Calculated properties

## vitreous ZrO₂, reaction Zr-O + CH3OH → Zr-OCH3 + H-O of one molecule with one Zr-O bond, after reaction at one 2.02 Å bond chosen for a low-lying TS, a site with 6 O neighbors on the attacked Zr and 3 Zr on the leaving O, at 130° and 132° to the bond
r2SCAN+rVV10 results
remark: a learned potential made the glass; other bonds change too; the attacked bond doesn't fully break
atoms-in-molecules (AIM) charge on the Zr undergoing attack: 2.64 e
net Bader charge on the departing O: -1.36 e
q_Bader(O of the molecule): -1.23 e
QTAIM charge of the transferred H atom: 0.63 e

## amorphous In-Ga-Zn-O (In:Ga:Zn = 3:1:1), Zn atom (with a share of the trapped electrons; neighbours O at 1.94, 2.10 and 2.41 Å; nearest metal Ga at 2.43 Å; 2.78 Å from the defect) at interstitial H (charge -1; as a hydroxyl; nearest metals In at 2.6 Å, Zn at 2.8 Å, In at 2.8 Å, In at 2.9 Å and In at 3.0 Å)
r2SCAN meta-GGA results
remark: a learned potential made the glass; it may ionize in a larger cell; metals trap two of the electrons, and in HSE06 such forms are almost never as stable as charge +1; includes a lasting rearrangement of the glass
sphere-projected s population difference for the same atom (defective minus defect-free): 0.11